r2SCAN meta-GGA gives Ga1 Sc2 Te1 [C2/m, monoclinic] a formation energy from the elements of -0.9 eV atom⁻¹.
r²SCAN+rVV10 gives S3 Se1 Zn4(110) [P$\bar{4}$3m, cubic] (against: ZnSe) a depth of the valence band maximum below the vacuum level in semilocal DFT of 6.22 eV and an electron affinity (semilocal DFT) of 3.82 eV.
r2SCAN meta-GGA predicts that Co2 Ge2 Mg1 [I4/mmm, tetragonal] has a magnetization M of 0.0 Bohr magnetons per atom.
r2SCAN meta-GGA predicts that B2 Ga1 O6 Sc1 [R$\bar{3}$, rhombohedral] has a static relative permittivity of 12.